DFT results

Hg3Cd3Mg2S8 (P222); HSE06@PBE; calculated band gap: 1.86 eV
Co5Ni (P2/m); r2SCAN+rVV10; magnetic moment: 1.61 μB per atom
Zn3MgO4 (Pm-3m); GGA-PBE; lattice constant a: 4.318 Å; crystallographic density Dx: 5.866 g/cm^3; mean NN distance: 2.159 Å
In2AuCu2 (P3m1); GGA-PBEsol; mean atomic volume: 17.5 Å^3/atom